Simulation summary

1. ordered Hf0.5Zr0.5N (P-6m2): PET-OMAD-S (machine-learned potential) (remark: without LO-TO splitting) top optical phonon 636 cm-1
2. KLiNb2S6 (R32): MACE-MPA-0 (machine-learned potential) (remark: without LO-TO splitting) top optical phonon 389 cm-1